Calculated properties

amorphous In-Ga-Zn oxide (In:Ga:Zn = 2:1:2), Ga atom (bonded to 4 O at 1.81 to 1.86 Å), defect-free, quenched sample 5 by HSE06 on r2SCAN geometries (remark: such values missed their lab check; a learned potential made the glass) → quadrupole coupling C_Q of ⁷¹Ga -11.7 MHz